Simulation summary

1. pseudomorphic Au film on Ag(100): r²SCAN+rVV10 biaxial misfit strain (positive if stretched) (against its own fcc (100)) -0.6 %